Calculations on Zr5Sn3N in P63/mcm with r²SCAN yield a 300 K resistivity of 8-nm-wide square nanowires calculated with the r²SCAN functional of 62.4 uOhm cm.
With r²SCAN, we obtain for Cu₃La₂Pd in Fmmm, orthorhombic a 300 K resistivity of 8-nm-wide square nanowires calculated with the r²SCAN functional of 42.5 uOhm cm.
With r²SCAN, we obtain for Zr2Zn in I4/mmm a 300 K resistivity of 8-nm-wide square nanowires calculated with the r²SCAN functional of 58.1 uOhm cm.
With r²SCAN, we obtain for NiTi₂Zr in Cmcm, orthorhombic a 300 K resistivity of 8-nm-wide square nanowires calculated with the r²SCAN functional of 53.6 uOhm cm.
With r²SCAN, we obtain for MoSi in P2₁3, cubic a 300 K resistivity of 8-nm-wide square nanowires calculated with the r²SCAN functional of 95.0 uOhm cm.
With r²SCAN, we obtain for Y2NiGaGe5 in Amm2 a 300 K resistivity of 8-nm-wide square nanowires calculated with the r²SCAN functional of 45.4 uOhm cm.
Calculations on Hf2MoAl3 in R-3m with r²SCAN yield a 300 K resistivity of 8-nm-wide square nanowires calculated with the r²SCAN functional of 32.6 uOhm cm.
With r²SCAN, we obtain for LuSnZn in P6₃/mmc, hexagonal a 300 K resistivity of 8-nm-wide square nanowires calculated with the r²SCAN functional of 53.0 uOhm cm.